First-principles data

orthorhombic YCa2P (Pnma) by r²SCAN => energy of formation -0.8 eV/atom
Y3Ni6N (C2/m) by r²SCAN (remark: the magnetic order is undecided) => net moment 0.1 μB/atom
CaMn3Cu2 (P6/mmm) by r²SCAN => volume 17 Å³/atom
TmTe2 (P4/nmm) by GGA-PBEsol => volume 27 Å³/atom
perovskite Fe4Cu3BiO12 by r²SCAN => largest atomic moment 3.36 μB, magnetisation 0.83 T, size of the spin polarisation at Fermi level 97 %, lead of parallel spins over the best other order 17 meV per magnetic atom
monoclinic Mn7Zr6 (C2/m) by r²SCAN => shear modulus 54 GPa, Young's modulus 133 GPa
tetragonal InTlCs2O4 (I-4) by r²SCAN => energy of formation -1.4 eV/atom
tetragonal IrTiSiO6 (P42nm) by r²SCAN+U => volume 10 Å³/atom
hexagonal CrHfMg2C2N2 (P63/mmc) by r²SCAN => net moment 0.0 μB/atom
monoclinic PtCoMn (Cm) by r²SCAN => shear modulus 49 GPa, Young's modulus 130 GPa
monoclinic Ta3C (P21/m) by r²SCAN => density 15.30 g/cm³, energy above competing phases 113 meV/atom, cohesive energy 8.28 eV/atom, states at Fermi level 0.52 per eV per atom
orthorhombic In5ScS4 (Pnnm) by r²SCAN+rVV10 => net moment 0.0 μB/atom